{"formula": "tetragonal LiCaCuSiS₄", "sg": "I-4, #82", "xc": "r²SCAN", "largest squared coupling factor of the longitudinal thickness mode [%]": 3.7, "highest longitudinal piezoelectric charge constant [pC/N]": 12.1, "largest e_33 over all crystal orientations [C m⁻²]": 0.61, "maximum effective transverse piezoelectric coefficient e31,f [C m⁻²]": 1.12, "maximum longitudinal piezoelectric voltage coefficient [mV m/N]": 101.5, "maximum piezoelectric energy-harvesting FOM (e31,f)²/(ε_0ε_r) [GPa]": 9.6}
{"formula": "SiO2", "sg": "Cc", "xc": "r²SCAN", "largest squared coupling factor of the longitudinal thickness mode [%]": 0.9, "largest e_33 over all crystal orientations [C m⁻²]": 0.13, "maximum effective transverse piezoelectric coefficient e31,f [C m⁻²]": 0.15, "maximum piezoelectric energy-harvesting FOM (e31,f)²/(ε_0ε_r) [GPa]": 0.7, "k²_max (thickness-shear mode) [%]": 1.6}
{"formula": "rhombohedral LaBiFe₂O₆", "sg": "R3, #146", "xc": "r2SCAN+U, with HSE06's ε∞", "largest squared coupling factor of the longitudinal thickness mode [%]": 16.1, "maximum longitudinal piezoelectric voltage coefficient [mV m/N]": 44.1, "maximum piezoelectric energy-harvesting FOM (e31,f)²/(ε_0ε_r) [GPa]": 4.9, "k²_max (thickness-shear mode) [%]": 9.3}
{"formula": "rhombohedral LiWSbO₆", "sg": "R3, #146", "xc": "r²SCAN", "largest squared coupling factor of the longitudinal thickness mode [%]": 2.0, "highest longitudinal piezoelectric charge constant [pC/N]": 4.4, "largest e_33 over all crystal orientations [C m⁻²]": 1.11, "maximum effective transverse piezoelectric coefficient e31,f [C m⁻²]": 1.32, "maximum longitudinal piezoelectric voltage coefficient [mV m/N]": 18.7, "maximum piezoelectric energy-harvesting FOM (e31,f)²/(ε_0ε_r) [GPa]": 7.7}
{"formula": "NaNbO3", "sg": "R3c", "xc": "r²SCAN", "largest squared coupling factor of the longitudinal thickness mode [%]": 36.9, "highest longitudinal piezoelectric charge constant [pC/N]": 85.6, "largest e_33 over all crystal orientations [C m⁻²]": 5.68, "maximum effective transverse piezoelectric coefficient e31,f [C m⁻²]": 7.33, "maximum longitudinal piezoelectric voltage coefficient [mV m/N]": 93.8, "maximum piezoelectric energy-harvesting FOM (e31,f)²/(ε_0ε_r) [GPa]": 61.3}
{"formula": "orthorhombic Zn₂ZrTiN₄", "sg": "Pmc2₁, #26", "xc": "r²SCAN", "largest squared coupling factor of the longitudinal thickness mode [%]": 8.8, "highest longitudinal piezoelectric charge constant [pC/N]": 18.4, "largest e_33 over all crystal orientations [C m⁻²]": 1.62, "maximum effective transverse piezoelectric coefficient e31,f [C m⁻²]": 1.48, "maximum longitudinal piezoelectric voltage coefficient [mV m/N]": 102.1, "maximum piezoelectric energy-harvesting FOM (e31,f)²/(ε_0ε_r) [GPa]": 13.7}
{"formula": "Rb2NaSbSeS3", "sg": "Cm", "xc": "r2SCAN+rVV10", "largest squared coupling factor of the longitudinal thickness mode [%]": 14.9, "highest longitudinal piezoelectric charge constant [pC/N]": 46.4, "largest e_33 over all crystal orientations [C m⁻²]": 0.53, "maximum effective transverse piezoelectric coefficient e31,f [C m⁻²]": 0.65, "maximum longitudinal piezoelectric voltage coefficient [mV m/N]": 491.4, "maximum piezoelectric energy-harvesting FOM (e31,f)²/(ε_0ε_r) [GPa]": 5.7}
{"formula": "rhombohedral Cs₃LiSi₄As₄Te₄", "sg": "R3m, #160", "xc": "r²SCAN", "largest squared coupling factor of the longitudinal thickness mode [%]": 0.5, "largest e_33 over all crystal orientations [C m⁻²]": 0.04, "maximum effective transverse piezoelectric coefficient e31,f [C m⁻²]": 0.07, "maximum piezoelectric energy-harvesting FOM (e31,f)²/(ε_0ε_r) [GPa]": 0.1}
{"formula": "wurtzite MgS", "xc": "r²SCAN", "largest squared coupling factor of the longitudinal thickness mode [%]": 6.9, "highest longitudinal piezoelectric charge constant [pC/N]": 12.6, "largest e_33 over all crystal orientations [C m⁻²]": 0.62, "maximum effective transverse piezoelectric coefficient e31,f [C m⁻²]": 0.56, "maximum longitudinal piezoelectric voltage coefficient [mV m/N]": 180.2, "maximum piezoelectric energy-harvesting FOM (e31,f)²/(ε_0ε_r) [GPa]": 4.9}
{"formula": "orthorhombic LiGaB₂O₅", "sg": "Ima2, #46", "xc": "r²SCAN", "largest squared coupling factor of the longitudinal thickness mode [%]": 1.5, "highest longitudinal piezoelectric charge constant [pC/N]": 6.2, "largest e_33 over all crystal orientations [C m⁻²]": 0.53, "maximum effective transverse piezoelectric coefficient e31,f [C m⁻²]": 0.95, "maximum longitudinal piezoelectric voltage coefficient [mV m/N]": 62.1, "maximum piezoelectric energy-harvesting FOM (e31,f)²/(ε_0ε_r) [GPa]": 9.9}
{"formula": "NaBaMgGaSe4", "sg": "I-4", "xc": "r²SCAN", "largest squared coupling factor of the longitudinal thickness mode [%]": 3.0, "highest longitudinal piezoelectric charge constant [pC/N]": 14.0, "largest e_33 over all crystal orientations [C m⁻²]": 0.39, "maximum effective transverse piezoelectric coefficient e31,f [C m⁻²]": 0.89, "maximum longitudinal piezoelectric voltage coefficient [mV m/N]": 133.8, "maximum piezoelectric energy-harvesting FOM (e31,f)²/(ε_0ε_r) [GPa]": 7.4}
{"formula": "monoclinic ScGa₃N₄", "sg": "Cm, #8", "xc": "r²SCAN", "largest squared coupling factor of the longitudinal thickness mode [%]": 3.4, "highest longitudinal piezoelectric charge constant [pC/N]": 5.7, "largest e_33 over all crystal orientations [C m⁻²]": 1.02, "maximum effective transverse piezoelectric coefficient e31,f [C m⁻²]": 0.92, "maximum longitudinal piezoelectric voltage coefficient [mV m/N]": 50.5, "maximum piezoelectric energy-harvesting FOM (e31,f)²/(ε_0ε_r) [GPa]": 7.8}